stannite Cu$_{2}$HgSnS$_{4}$, neutral missing Sn atom (VSn), 32-atom supercell; DFT-PBE; mean outward relaxation of the nearest neighbours around the defect -0.149 Å; largest atomic shift in the host crystal 0.397 Å
Al$_{6}$N$_{5}$P (P3m1), neutral missing N atom (VN) (site 5 of 5), 36-atom supercell; DFT-PBEsol; mean outward relaxation of the nearest neighbours around the defect -0.030 Å; largest atomic shift in the host crystal 0.134 Å
Pt$_{2}$AgZn (Pmmm), neutral Pt antisite on the Zn site (PtZn), 32-atom supercell at +1% (100) epitaxial strain, {100} in tetragonal indexing; DFT-PBEsol; mean outward relaxation of the nearest neighbours around the defect 0.015 Å; largest atomic shift in the host crystal 0.035 Å
chalcopyrite MgSnP$_{2}$, neutral Mg antisite on the Sn site (MgSn), 32-atom supercell; DFT-PBE; mean outward relaxation of the nearest neighbours around the defect 0.014 Å; largest atomic shift in the host crystal 0.080 Å
ordered In$_{0.8}$Ga$_{0.2}$P$_{0.6}$As$_{0.4}$ (Cm), neutral missing In atom (VIn) (next to 3 As and 1 P), 30-atom supercell; DFT-PBE; mean outward relaxation of the nearest neighbours around the defect -0.330 Å; largest atomic shift in the host crystal 0.373 Å
GaAs (I-4m2), neutral Ga-on-As antisite, under -2% of biaxial strain in the (001) plane, 32-atom cell; DFT-PBE; mean outward relaxation of the nearest neighbours around the defect -0.014 Å; largest atomic shift in the host crystal 0.077 Å
Hf$_{2}$ZrSe$_{6}$ (P$\bar{3}$m1), neutral missing Hf atom (VHf), 36-atom supercell; PBE+D3(BJ); mean outward relaxation of the nearest neighbours around the defect -0.053 Å; largest atomic shift in the host crystal 0.087 Å
ordered Cd$_{0.5}$Zn$_{0.5}$O (P$\bar{4}$m2), neutral missing O atom (VO), biaxially strained by -2.4% in the (001) plane (ordered-cell indices), supercell of 32 atoms; DFT-PBEsol; mean outward relaxation of the nearest neighbours around the defect -0.120 Å; largest atomic shift in the host crystal 0.343 Å
InAl$_{2}$PAs$_{2}$ (Cm), neutral missing As atom (VAs), 30-atom supercell; DFT-PBE; mean outward relaxation of the nearest neighbours around the defect -0.167 Å; largest atomic shift in the host crystal 0.479 Å
γ-silicon nitride (Fd$\bar{3}$m), neutral missing N atom (VN), 28-atom supercell; DFT (r2SCAN); mean outward relaxation of the nearest neighbours around the defect 0.006 Å; largest atomic shift in the host crystal 0.058 Å
ordered Ge$_{0.5}$Si$_{2.5}$N$_{4}$ (R$\bar{3}$m), neutral missing Si atom (VSi) (6-fold site), 28-atom supercell; DFT-PBEsol; mean outward relaxation of the nearest neighbours around the defect 0.146 Å; largest atomic shift in the host crystal 0.258 Å
Na6AuCuO4 (Cmmm), neutral Na vacancy (site 3 of 4), 48-atom cell; DFT-PBE; mean outward relaxation of the nearest neighbours around the defect 0.151 Å; largest atomic shift in the host crystal 0.406 Å
ordered HgSe$_{0.5}$Te$_{0.5}$ (R3m), neutral missing Se atom (VSe), 28-atom supercell; DFT-PBEsol; mean outward relaxation of the nearest neighbours around the defect -0.144 Å; largest atomic shift in the host crystal 2.368 Å
rock-salt silver(I) chloride, neutral missing Cl atom (VCl), 32-atom supercell; DFT-PBEsol; mean outward relaxation of the nearest neighbours around the defect -0.720 Å; largest atomic shift in the host crystal 0.720 Å
C15 ZrMo$_{2}$ (Fd$\bar{3}$m), neutral missing Mo atom (VMo), 24-atom supercell; DFT-PBE; mean outward relaxation of the nearest neighbours around the defect -0.105 Å; largest atomic shift in the host crystal 0.105 Å
ordered Sn$_{0.2}$Si$_{0.8}$C (R3m), neutral missing C atom (VC) (site 4 of 5), 40-atom supercell; DFT-PBE; mean outward relaxation of the nearest neighbours around the defect 0.119 Å; largest atomic shift in the host crystal 0.217 Å
InGa3AlAs5 (P1), neutral Ga-on-As antisite (next to 1 Al, 2 Ga and 1 In), 30-atom cell; DFT-PBE; mean outward relaxation of the nearest neighbours around the defect -0.012 Å; largest atomic shift in the host crystal 0.085 Å
GeSb$_{2}$Se$_{2}$Te$_{2}$ (R3m), neutral missing Sb atom (VSb) (site 2 of 2), 28-atom supercell; rev-vdW-DF2; mean outward relaxation of the nearest neighbours around the defect -0.029 Å; largest atomic shift in the host crystal 0.497 Å
C15 HfZn$_{2}$ (Fd$\bar{3}$m), neutral Hf antisite on the Zn site (HfZn), 24-atom supercell; DFT (r2SCAN); mean outward relaxation of the nearest neighbours around the defect 0.092 Å; largest atomic shift in the host crystal 0.095 Å
InGa$_{5}$As$_{6}$ (Pmm2), neutral missing Ga atom (VGa) (site 1 of 3), 24-atom supercell; DFT-PBEsol; mean outward relaxation of the nearest neighbours around the defect -0.289 Å; largest atomic shift in the host crystal 0.369 Å
spinel ZnIn2O4 (Fd-3m), neutral In vacancy, 28-atom cell; DFT-PBE; mean outward relaxation of the nearest neighbours around the defect 0.190 Å; largest atomic shift in the host crystal 0.218 Å
BFN (Amm2), neutral missing O atom (VO) (next to 1 Nb), 30-atom supercell; DFT-PBE (remark: not the ground state); mean outward relaxation of the nearest neighbours around the defect 0.117 Å; largest atomic shift in the host crystal 0.205 Å
ordered GaTe$_{0.5}$Se$_{0.5}$ (P$\bar{6}$m2), neutral missing Se atom (VSe), 32-atom supercell; PBE+D3(BJ); mean outward relaxation of the nearest neighbours around the defect -0.114 Å; largest atomic shift in the host crystal 0.439 Å
niobium iron antimonide (F$\bar{4}$3m), neutral missing Sb atom (VSb), 24-atom supercell; DFT-PBE; mean outward relaxation of the nearest neighbours around the defect 0.001 Å; largest atomic shift in the host crystal 0.020 Å
CdBiO$_{2}$Br (P2$_{1}$/m), neutral missing Cd atom (VCd), 30-atom supercell; DFT-PBEsol; mean outward relaxation of the nearest neighbours around the defect 0.190 Å; largest atomic shift in the host crystal 0.842 Å
WRuSi (P31m), neutral missing Si atom (VSi) (9-fold site), 27-atom supercell; DFT (r2SCAN); mean outward relaxation of the nearest neighbours around the defect -0.144 Å; largest atomic shift in the host crystal 0.393 Å
ordered Hf$_{1.5}$Ti$_{1.5}$N$_{2}$O$_{3}$ (Amm2), neutral Hf antisite on the Ti site (HfTi) (next to 2 N and 4 O), 48-atom supercell; DFT (r2SCAN); mean outward relaxation of the nearest neighbours around the defect 0.075 Å; largest atomic shift in the host crystal 0.123 Å
ordered PtGe$_{0.5}$Si$_{0.5}$ (Pmc2$_{1}$), neutral missing Ge atom (VGe), 32-atom supercell; DFT (r2SCAN); mean outward relaxation of the nearest neighbours around the defect -0.057 Å; largest atomic shift in the host crystal 0.204 Å
rock-salt lead(II) selenide (Fm$\bar{3}$m), neutral Pb antisite on the Se site (PbSe), 32-atom supercell; DFT (r2SCAN); mean outward relaxation of the nearest neighbours around the defect 0.083 Å; largest atomic shift in the host crystal 0.083 Å
ordered In$_{0.5}$Ga$_{0.5}$As$_{0.75}$P$_{0.25}$ (Fmm2), neutral As antisite on the P site (AsP), 32-atom supercell at -1% (010) epitaxial strain, {100} in tetragonal indexing; DFT-PBEsol; mean outward relaxation of the nearest neighbours around the defect 0.065 Å; largest atomic shift in the host crystal 0.073 Å
MoSSe (P3m1), neutral missing Se atom (VSe) (site 4 of 4), 36-atom supercell; PBE+D3(BJ); mean outward relaxation of the nearest neighbours around the defect -0.028 Å; largest atomic shift in the host crystal 0.030 Å
orthorhombic silicon diselenide, neutral missing Se atom (VSe), 36-atom supercell; r2SCAN+D3(BJ); mean outward relaxation of the nearest neighbours around the defect -0.051 Å; largest atomic shift in the host crystal 0.355 Å